{"formula": "TiZr2Al intermetallic", "sg": "R-3m, No. 166", "case": "-0.8% uniaxial deformation along [11-20]", "xc": "PBE", "net magnetization [μ_B/atom]": 0.0}
{"formula": "Fe2S3O12", "sg": "R-3, No. 148", "xc": "PBE", "net magnetization [μ_B/atom]": 0.6}
{"formula": "vanadium tin sulfide VSnS4", "sg": "P3m1, No. 156", "case": "biaxial ε_∥ = -0.75%, (0001) plane", "xc": "PBE+D3(BJ)", "net magnetization [μ_B/atom]": 0.2}
{"formula": "chromium tin phosphide Cr3SnP", "sg": "P-42_1m, No. 113", "xc": "MS2", "remark": "doubtful", "net magnetization [μ_B/atom]": 0.2}
{"formula": "CoNiZnSn", "sg": "P4mm", "case": "-2.4% biaxial strain in the (001) plane", "xc": "LDA", "net magnetization [μ_B/atom]": 0.1}
{"formula": "Ag2Mn2Ge2O7", "sg": "Ama2, No. 40", "xc": "PBE+U", "net magnetization [μ_B/atom]": 0.0}
{"formula": "Na2Li6CrO6", "sg": "P63cm", "xc": "PBE+U", "net magnetization [μ_B/atom]": 0.1}
{"formula": "yttrium bismuth manganese oxide YBiMn2O7", "sg": "Imma, No. 74", "xc": "PBE+U", "net magnetization [μ_B/atom]": 0.5}